Computed values

When cubic PbTiO3 (Pm-3m) is calculated with GGA-PBE (remark: without LO-TO splitting), the top optical phonon is 462 cm⁻¹. Measurements on PbTiO3 (tetragonal, P4mm) find a highest zone-centre phonon of 794 cm⁻¹ (single crystal, A1(LO3) mode, Raman).
When Al4CoPt (I422, tetragonal) is calculated with RPBE (remark: without LO-TO splitting), the top optical phonon is 351 cm⁻¹.